First-principles data

DFT-PBEsol run on CdZnSc4O8 (cadmium zinc scandium oxide) (space group F-43m), lattice parameters set to CdZnIn4O8 values finished: electron effective mass m* = 0.35 m_0
r²SCAN+D3(BJ) run on Ge5N8Si (space group I-4), under biaxial strain of +2.4% in the (001) plane finished: electron effective mass m* = 0.26 m_0
DFT-PBEsol run on cubic Br3CsPb (space group Pm-3m) finished: electron effective mass m* = 0.19 m_0
DFT (r2SCAN) run on SeTe2Zn3 (space group P3m1), ε_biax = +2% in the (0001) plane, all other strains zero finished: electron effective mass m* = 0.13 m_0
GFN1-xTB (tight binding) run on Ge3Si13 (space group Cm), under biaxial strain of -0.8% in the (001) plane finished: electron effective mass m* = 0.35 m_0
DFT-PBEsol run on ferroelectric NNaO2, -0.8% uniaxial deformation along [010] finished: electron effective mass m* = 2.80 m_0
AM05 run on HfO2 (hafnium oxide) (space group P42/nmc), under biaxial strain of +1.5% in the (001) plane finished: electron effective mass m* = 0.73 m_0
PBE+D3 run on MgSnZn2O4 (magnesium tin zinc oxide) (space group P-42m) (remark: doubtful) finished: electron effective mass m* = 0.41 m_0